AuCu in P-6m2, (11-20) facet, 8.6 Å film
functional: PBE
average nearest-neighbor distance: 2.585 angstrom
film thickness (nucleus to nucleus): 7.151 angstrom
minimum nearest-neighbour distance: 2.540 angstrom